| Compound | Space group | System | Method | Remark | Isotropic ¹⁴N hyperfine coupling a [MHz] | Axial ¹⁴N hyperfine coupling b (A∥ = a + 2b) [MHz] | Quadrupole coupling eQVzz/h of ¹⁴N [MHz] | Net spin on the atom (in its Voronoi cell) [electrons] |
|---|---|---|---|---|---|---|---|---|
| β-Si3N4 | P63/m | P on Si's site next to a vacancy of N, charge +1, spin 1/2, on the N site with 3 Si at a mean 1.74 Å, about C1 symmetry, nucleus: N with 3 Si at 1.72 to 1.74 Å, 4.48 Å from the atom with the most spin | PBEsol on HSE06 geometries | this charge is never the stable one | 12.3 | 3.10 | -1.94 | 0.063 |